Formula, System, Theory, Remark, Transition level above valence band of amorphous InGaZnO4 (+3/+2) [eV], Transition level below conduction band of amorphous InGaZnO4 (+3/+2) [eV], Transition level above valence band of amorphous SiO2 (+3/+2) [eV], Transition level below conduction band of amorphous SiO2 (+3/+2) [eV], Transition level above valence band of amorphous InGaZnO4 (+2/+1) [eV], Transition level below conduction band of amorphous InGaZnO4 (+2/+1) [eV]
N on O's site near the interface of amorphous SiO2 on amorphous InGaZnO4, "1.3 Å into the amorphous InGaZnO4 from interface 1, at a site bonded to 1 Ga + 2 In", HSE06, one site in one model; a metastable level; the glass itself may hold the carrier; includes a wider rearrangement of the stack; not converged with the cell's size; this method missed its lab check, 1.83, 0.79, 2.21, 5.27, 1.95, 0.68